First-principles data

With r2SCAN, we obtain for tetragonal Sr2Au4Zn3Sn [P-4m2, #115] an absorption of a small sphere in water (400 to 700 nm) of 21 μm²/μm³ and an absorption of a small sphere in water (700 to 1350 nm) of 3.8 μm²/μm³.